DFT results

| Crystal | Space group | Method | Largest local magnetic moment (spin contribution) [Bohr magnetons] |
|---|---|---|---|
| rhombohedral K2LiOs2O6 | R-3 | r2SCAN meta-GGA | 0.437 |